DFT results

- Pb3Ga3Ge2SbO14 (space group P321): DFT-r2SCAN ratio of bulk to shear moduli (K/G) 2.42, longitudinal wave velocity 4.70 km s⁻¹, speed of sound (transverse waves) 2.43 km s⁻¹, average speed of sound 2.72 km s⁻¹, Debye temperature 337 K, κL,min 0.92 W/mK
- Nb4PdIn (space group Cmmm): DFT-r2SCAN (remark: metallic, and in good metals electrons carry most of the heat) ratio of bulk to shear moduli (K/G) 2.76, longitudinal wave velocity 5.15 km s⁻¹, speed of sound (transverse waves) 2.55 km s⁻¹, average speed of sound 2.86 km s⁻¹, Debye temperature 326 K, κL,min 0.83 W/mK
- YAl (space group Cmcm): DFT-r2SCAN (remark: metallic, and in good metals electrons carry most of the heat) ratio of bulk to shear moduli (K/G) 1.74, longitudinal wave velocity 5.48 km s⁻¹, speed of sound (transverse waves) 3.13 km s⁻¹, average speed of sound 3.47 km s⁻¹, Debye temperature 351 K, κL,min 0.75 W/mK
- antiperovskite Pr3InN: r2SCAN+rVV10 (remark: metallic, and in good metals electrons carry most of the heat) ratio of bulk to shear moduli (K/G) 1.44, longitudinal wave velocity 4.68 km s⁻¹, speed of sound (transverse waves) 2.81 km s⁻¹, average speed of sound 3.10 km s⁻¹, Debye temperature 312 K, κL,min 0.65 W/mK
- CuPd4Se8 (space group F-43m): DFT-r2SCAN (remark: metallic, and in good metals electrons carry most of the heat) ratio of bulk to shear moduli (K/G) 2.78, longitudinal wave velocity 3.66 km s⁻¹, speed of sound (transverse waves) 1.81 km s⁻¹, average speed of sound 2.03 km s⁻¹, Debye temperature 216 K, κL,min 0.52 W/mK
- Y2CuGaGe2 (space group Pmm2): DFT-r2SCAN (remark: metallic, and in good metals electrons carry most of the heat) ratio of bulk to shear moduli (K/G) 1.43, longitudinal wave velocity 5.31 km s⁻¹, speed of sound (transverse waves) 3.20 km s⁻¹, average speed of sound 3.53 km s⁻¹, Debye temperature 388 K, κL,min 0.89 W/mK
- Pt2NiAl (space group P4/mmm): DFT-r2SCAN (remark: metallic, and in good metals electrons carry most of the heat) ratio of bulk to shear moduli (K/G) 2.13, longitudinal wave velocity 5.05 km s⁻¹, speed of sound (transverse waves) 2.71 km s⁻¹, average speed of sound 3.03 km s⁻¹, Debye temperature 378 K, κL,min 1.0 W/mK
- Sc3Zr2NbN6 (space group C2/m): DFT-r2SCAN (remark: metallic, and in good metals electrons carry most of the heat) ratio of bulk to shear moduli (K/G) 1.45, longitudinal wave velocity 8.89 km s⁻¹, speed of sound (transverse waves) 5.33 km s⁻¹, average speed of sound 5.89 km s⁻¹, Debye temperature 779 K, κL,min 2.1 W/mK
- AgRuTeO6 (space group P-31c): DFT-r2SCAN ratio of bulk to shear moduli (K/G) 2.69, longitudinal wave velocity 4.55 km s⁻¹, speed of sound (transverse waves) 2.27 km s⁻¹, average speed of sound 2.54 km s⁻¹, Debye temperature 322 K, κL,min 0.91 W/mK
- SrCu8Zn4 (space group I4/mmm): DFT-r2SCAN (remark: metallic, and in good metals electrons carry most of the heat) ratio of bulk to shear moduli (K/G) 2.82, longitudinal wave velocity 4.21 km s⁻¹, speed of sound (transverse waves) 2.07 km s⁻¹, average speed of sound 2.32 km s⁻¹, Debye temperature 286 K, κL,min 0.79 W/mK
- La4GaTe2Se (space group P2/m): r2SCAN+rVV10 (remark: metallic, and in good metals electrons carry most of the heat) ratio of bulk to shear moduli (K/G) 1.92, longitudinal wave velocity 3.99 km s⁻¹, speed of sound (transverse waves) 2.21 km s⁻¹, average speed of sound 2.46 km s⁻¹, Debye temperature 231 K, κL,min 0.47 W/mK
- NiPt3Ag2 (space group P-3m1): DFT-r2SCAN (remark: metallic, and in good metals electrons carry most of the heat) ratio of bulk to shear moduli (K/G) 3.05, longitudinal wave velocity 4.15 km s⁻¹, speed of sound (transverse waves) 1.98 km s⁻¹, average speed of sound 2.23 km s⁻¹, Debye temperature 268 K, κL,min 0.74 W/mK
- CaY2ScBi4 (space group P2/m): r2SCAN+rVV10 (remark: metallic, and in good metals electrons carry most of the heat) ratio of bulk to shear moduli (K/G) 2.20, longitudinal wave velocity 3.41 km s⁻¹, speed of sound (transverse waves) 1.81 km s⁻¹, average speed of sound 2.03 km s⁻¹, Debye temperature 193 K, κL,min 0.40 W/mK
- YNi4Au (space group F-43m): DFT-r2SCAN (remark: metallic, and in good metals electrons carry most of the heat) ratio of bulk to shear moduli (K/G) 2.27, longitudinal wave velocity 4.94 km s⁻¹, speed of sound (transverse waves) 2.60 km s⁻¹, average speed of sound 2.91 km s⁻¹, Debye temperature 361 K, κL,min 0.98 W/mK
- BaAg2GeSe2S2 (space group C2): r2SCAN+rVV10 ratio of bulk to shear moduli (K/G) 2.46, longitudinal wave velocity 3.51 km s⁻¹, speed of sound (transverse waves) 1.80 km s⁻¹, average speed of sound 2.01 km s⁻¹, Debye temperature 206 K, κL,min 0.46 W/mK
- LaPtAuAl2 (space group P4/nmm): DFT-r2SCAN (remark: metallic, and in good metals electrons carry most of the heat) ratio of bulk to shear moduli (K/G) 3.59, longitudinal wave velocity 4.04 km s⁻¹, speed of sound (transverse waves) 1.82 km s⁻¹, average speed of sound 2.05 km s⁻¹, Debye temperature 224 K, κL,min 0.58 W/mK
- Zr2CuGeSi3 (space group Cmcm): DFT-r2SCAN (remark: metallic, and in good metals electrons carry most of the heat) ratio of bulk to shear moduli (K/G) 1.39, longitudinal wave velocity 6.63 km s⁻¹, speed of sound (transverse waves) 4.02 km s⁻¹, average speed of sound 4.44 km s⁻¹, Debye temperature 521 K, κL,min 1.3 W/mK
- BaMg3Pt2 (space group C2/m): DFT-r2SCAN (remark: metallic, and in good metals electrons carry most of the heat) ratio of bulk to shear moduli (K/G) 2.41, longitudinal wave velocity 3.54 km s⁻¹, speed of sound (transverse waves) 1.83 km s⁻¹, average speed of sound 2.05 km s⁻¹, Debye temperature 215 K, κL,min 0.50 W/mK
- FeGeF6 (space group P-1): r2SCAN+U ratio of bulk to shear moduli (K/G) 1.66, longitudinal wave velocity 3.70 km s⁻¹, speed of sound (transverse waves) 2.14 km s⁻¹, average speed of sound 2.37 km s⁻¹, Debye temperature 307 K, κL,min 0.84 W/mK
- ScRhGa2 (space group Cmcm): DFT-r2SCAN (remark: metallic, and in good metals electrons carry most of the heat) ratio of bulk to shear moduli (K/G) 4.28, longitudinal wave velocity 4.76 km s⁻¹, speed of sound (transverse waves) 2.01 km s⁻¹, average speed of sound 2.27 km s⁻¹, Debye temperature 266 K, κL,min 0.75 W/mK
- Ti2WGa (space group P4/mmm): DFT-r2SCAN (remark: metallic, and in good metals electrons carry most of the heat) ratio of bulk to shear moduli (K/G) 2.04, longitudinal wave velocity 5.37 km s⁻¹, speed of sound (transverse waves) 2.92 km s⁻¹, average speed of sound 3.26 km s⁻¹, Debye temperature 386 K, κL,min 0.99 W/mK
- Er3GaS6 (space group Cmc21): DFT-r2SCAN ratio of bulk to shear moduli (K/G) 2.09, longitudinal wave velocity 4.58 km s⁻¹, speed of sound (transverse waves) 2.48 km s⁻¹, average speed of sound 2.76 km s⁻¹, Debye temperature 293 K, κL,min 0.67 W/mK
- TiSn (space group Pnma): DFT-r2SCAN (remark: metallic, and in good metals electrons carry most of the heat) ratio of bulk to shear moduli (K/G) 2.54, longitudinal wave velocity 4.77 km s⁻¹, speed of sound (transverse waves) 2.42 km s⁻¹, average speed of sound 2.72 km s⁻¹, Debye temperature 297 K, κL,min 0.72 W/mK
- Ti3Bi (space group P21/m): DFT-r2SCAN (remark: metallic, and in good metals electrons carry most of the heat) ratio of bulk to shear moduli (K/G) 2.33, longitudinal wave velocity 4.53 km s⁻¹, speed of sound (transverse waves) 2.37 km s⁻¹, average speed of sound 2.65 km s⁻¹, Debye temperature 296 K, κL,min 0.73 W/mK
- Na6IrO6 (space group R-3): DFT-r2SCAN ratio of bulk to shear moduli (K/G) 1.41, longitudinal wave velocity 4.71 km s⁻¹, speed of sound (transverse waves) 2.84 km s⁻¹, average speed of sound 3.14 km s⁻¹, Debye temperature 401 K, κL,min 1.1 W/mK
- RbCa2Ta3O10 (space group P4/mmm): DFT-r2SCAN ratio of bulk to shear moduli (K/G) 2.89, longitudinal wave velocity 4.90 km s⁻¹, speed of sound (transverse waves) 2.39 km s⁻¹, average speed of sound 2.68 km s⁻¹, Debye temperature 328 K, κL,min 0.91 W/mK
- Na2S2O6·2H2O (space group Pnma): DFT-r2SCAN ratio of bulk to shear moduli (K/G) 1.65, longitudinal wave velocity 4.62 km s⁻¹, speed of sound (transverse waves) 2.67 km s⁻¹, average speed of sound 2.97 km s⁻¹, Debye temperature 394 K, κL,min 1.1 W/mK
- Ti2Pt2Cu2InAl (space group P-4m2): DFT-r2SCAN (remark: metallic, and in good metals electrons carry most of the heat) ratio of bulk to shear moduli (K/G) 3.77, longitudinal wave velocity 4.68 km s⁻¹, speed of sound (transverse waves) 2.07 km s⁻¹, average speed of sound 2.34 km s⁻¹, Debye temperature 282 K, κL,min 0.81 W/mK
- Ag2ZrS3 (space group C2/m): DFT-r2SCAN ratio of bulk to shear moduli (K/G) 3.68, longitudinal wave velocity 3.19 km s⁻¹, speed of sound (transverse waves) 1.43 km s⁻¹, average speed of sound 1.61 km s⁻¹, Debye temperature 172 K, κL,min 0.43 W/mK
- CoPd2Te6 (space group P-31m): r2SCAN+rVV10 (remark: metallic, and in good metals electrons carry most of the heat) ratio of bulk to shear moduli (K/G) 2.08, longitudinal wave velocity 3.56 km s⁻¹, speed of sound (transverse waves) 1.93 km s⁻¹, average speed of sound 2.15 km s⁻¹, Debye temperature 223 K, κL,min 0.50 W/mK
- Ba2MnS4 (space group Pnma): r2SCAN+rVV10 (remark: metallic, and in good metals electrons carry most of the heat) ratio of bulk to shear moduli (K/G) 2.33, longitudinal wave velocity 3.99 km s⁻¹, speed of sound (transverse waves) 2.09 km s⁻¹, average speed of sound 2.33 km s⁻¹, Debye temperature 236 K, κL,min 0.52 W/mK
- Y4PtTe2Se (space group P2/m): r2SCAN+rVV10 (remark: metallic, and in good metals electrons carry most of the heat) ratio of bulk to shear moduli (K/G) 1.85, longitudinal wave velocity 4.10 km s⁻¹, speed of sound (transverse waves) 2.29 km s⁻¹, average speed of sound 2.55 km s⁻¹, Debye temperature 254 K, κL,min 0.54 W/mK